Task: estimate the r2SCAN+rVV10 result for P6_3/mmc Co(0001) grown on Fm-3m VN(100).
Answer: shortest interatomic distance across the interface 1.92 Å

Task: estimate the r2SCAN+rVV10 result for Pnma TiSi(001) grown on Pmn2_1 Cu3AsS4(010).
Answer: shortest interatomic distance across the interface 2.18 Å and interface dipole -1.14 eV